{"formula": "MoOCl4 on amorphous SiO2 with 4.1 OH/nm²", "case": "coverage 0.69 per nm², intact", "xc": "r²SCAN+rVV10", "remark": "one small patch, and a learned potential made the glass; the surface is metastable, as it has a lower form", "slab deformation energy [eV]": 0.12, "E(adsorbate in adsorbed geometry) − E(relaxed free adsorbate) [eV]": 0.23, "adsorbate-slab interaction energy, excluding deformation energies [eV]": -1.31, "nonlocal dispersion component of E_ads [eV]": -0.31, "zero-point vibrational energy difference upon adsorption [eV]": 0.02, "highest harmonic wavenumber of the adsorbate [1/cm]": 1047}